Calculated properties

| Compound | Space group | Case | Functional | Result |
|---|---|---|---|---|
| Bi$_{6}$ZnO$_{16}$S$_{2}$ | C2 | (20-1) surface plane, top layer Bi, then O and, on the other side, top layer Bi, then Bi and O | r2SCAN meta-GGA | average surface formation energy 0.70 J/m2; unoccupied surface-state position below the conduction band edge 0.23 eV; mean tensile surface stress τ (in-plane average) -0.3 N/m |
| Ir$_{3}$Co | C2/m | (001) surface plane, top layer Co, then Ir and, on the other side, top layer Ir, then Ir and Ir | r2SCAN meta-GGA | average surface formation energy 2.93 J/m2; mean tensile surface stress τ (in-plane average) 1.6 N/m |
| InPdDy | P-62m | (10-10) surface plane, top layer In, then Pd and, on the other side, top layer InPdDy, then In | r2SCAN meta-GGA | average surface formation energy 1.33 J/m2; mean tensile surface stress τ (in-plane average) 1.1 N/m |
| ivsite (Na$_{3}$HS$_{2}$O$_{8}$) | - | (010) surface plane, top layer a half layer of Na, then O | r2SCAN meta-GGA | average surface formation energy 0.47 J/m2; position of filled surface states above the valence band edge 0.33 eV; mean tensile surface stress τ (in-plane average) -0.2 N/m |
| TaHf$_{3}$C$_{4}$ | R-3m | (0001) surface plane, top layer C, then Ta and, on the other side, top layer Hf, then C, Hf, C and Hf | r2SCAN meta-GGA | average surface formation energy 4.93 J/m2; mean tensile surface stress τ (in-plane average) -1.2 N/m |
| V$_{3}$TiO$_{8}$ | Cm | (100) surface plane, top layer O, then V and, on the other side, top layer O, then V and 2 O | r2SCAN meta-GGA | average surface formation energy 0.90 J/m2; mean tensile surface stress τ (in-plane average) -0.2 N/m |
| Ni2ZrSb | P63/mmc | (10-10) surface, ending in 2 Sb over Ni2Zr and, on the other side, ending in Ni2Zr over Ni2Zr | r2SCAN meta-GGA | average surface formation energy 1.83 J/m2; mean tensile surface stress τ (in-plane average) 2.6 N/m |
| LuAuSi | P-6m2 | (10-10) surface, ending in half a plane of Lu over Au and, on the other side, ending in half a plane of Lu over Si | r2SCAN meta-GGA | average surface formation energy 1.69 J/m2; mean tensile surface stress τ (in-plane average) -0.3 N/m |
| VOs | Pm-3m | (111) surface, ending in Os over V and, on the other side, ending in V over Os | r2SCAN meta-GGA | average surface formation energy 3.21 J/m2; mean tensile surface stress τ (in-plane average) 2.2 N/m |
| ε-FeSi | - | (100) surface plane, top layer FeSi, then FeSi | r2SCAN meta-GGA | average surface formation energy 2.16 J/m2; mean tensile surface stress τ (in-plane average) 1.1 N/m |
| Ni$_{4}$SrBaGe$_{2}$ | P-6m2 | (10-10) surface plane, top layer BaNi$_{2}$, then SrNi$_{2}$ and, on the other side, top layer 2 Ge, then SrNi$_{2}$ | r2SCAN meta-GGA | average surface formation energy 1.29 J/m2; mean tensile surface stress τ (in-plane average) 0.1 N/m |
| Cd$_{7}$MgTe$_{8}$ | F-43m | (210) surface plane, top layer a half layer of Te, then 4 Cd and, on the other side, top layer a half layer of Te, then MgCd$_{3}$ | r2SCAN+rVV10 | average surface formation energy 0.58 J/m2; position of filled surface states above the valence band edge 0.87 eV; mean tensile surface stress τ (in-plane average) 0.2 N/m |
| alpha-RuP$_{4}$ | P2$_{1}$/c | (001) surface plane, top layer P, then Ru and, on the other side, top layer 2 P, then P | r2SCAN meta-GGA | average surface formation energy 1.82 J/m2; mean tensile surface stress τ (in-plane average) 2.1 N/m |
| D024 Pd$_{3}$Ti | P6$_{3}$/mmc | (10-10) surface plane, top layer 2 Pd, then Ti$_{2}$Pd$_{2}$ and, on the other side, top layer TiPd, then 4 Pd | r2SCAN meta-GGA | average surface formation energy 1.93 J/m2; mean tensile surface stress τ (in-plane average) 1.8 N/m |
| GaCoMn$_{2}$ | Imm2 | (011) surface plane, top layer Mn, then Co and, on the other side, top layer Mn, then Ga | r2SCAN meta-GGA | average surface formation energy 1.97 J/m2; mean tensile surface stress τ (in-plane average) 2.0 N/m |
| PtSrSb | P-6m2 | (10-10) surface plane, top layer a half layer of Sr, then Pt and, on the other side, top layer a half layer of Sr, then Sb | r2SCAN+rVV10 | average surface formation energy 1.22 J/m2; mean tensile surface stress τ (in-plane average) 0.0 N/m |
| CdSnAs2 | P-4m2 | (101) surface, ending in CdSn over 2 As and, on the other side, ending in 2 As over CdSn | r2SCAN+rVV10 | average surface formation energy 0.82 J/m2; mean tensile surface stress τ (in-plane average) 0.3 N/m |
| IrLa$_{4}$O$_{7}$ | C2/m | (30-2) surface plane, top layer LaO$_{3}$ (out of La$_{2}$IrO$_{7}$), then La, La$_{2}$IrO$_{5}$ (out of La$_{2}$IrO$_{7}$) and La and, on the other side, top layer 2 O (out of La$_{2}$IrO$_{7}$), then La, LaIrO$_{4}$ (out of La$_{2}$IrO$_{7}$) and La | r2SCAN meta-GGA | average surface formation energy 0.99 J/m2; mean tensile surface stress τ (in-plane average) 1.7 N/m |
| Ti$_{2}$ZrScAs$_{2}$ | I4mm | (101) surface plane, top layer Sc, then Ti and, on the other side, top layer As, then Ti, As and Zr | r2SCAN meta-GGA | average surface formation energy 1.85 J/m2; mean tensile surface stress τ (in-plane average) 2.1 N/m |
| Al$_{4}$CuPdY$_{2}$ | Amm2 | (100) surface plane, top layer YCu, then Al and, on the other side, top layer Al, then Al and YPd | r2SCAN meta-GGA | average surface formation energy 1.63 J/m2; mean tensile surface stress τ (in-plane average) 0.5 N/m |
| Ga$_{3}$Ba$_{12}$O$_{4}$ | Im-3 | (110) surface plane, top layer 2 Ba, then Ba and, on the other side, top layer 2 Ba, then Ba$_{2}$Ga$_{2}$O$_{2}$ | r2SCAN+rVV10 | average surface formation energy 0.48 J/m2; mean tensile surface stress τ (in-plane average) 0.8 N/m |
| HgCd2Te3 | Cc | (101) surface, ending in HgCd2Te3 over HgCd2Te3 | r2SCAN+rVV10 | average surface formation energy 0.33 J/m2; mean tensile surface stress τ (in-plane average) 0.3 N/m |
| RhSr$_{2}$O$_{4}$ | I4/mmm | (101) surface plane, top layer a half layer of Sr, then O | r2SCAN meta-GGA | average surface formation energy 1.26 J/m2; mean tensile surface stress τ (in-plane average) 1.0 N/m |
| GaRhCoMn | F-43m | (111) surface plane, top layer a half layer of Co, then Mn and, on the other side, top layer a half layer of Co, then Ga | r2SCAN meta-GGA | average surface formation energy 2.10 J/m2; mean tensile surface stress τ (in-plane average) 1.5 N/m |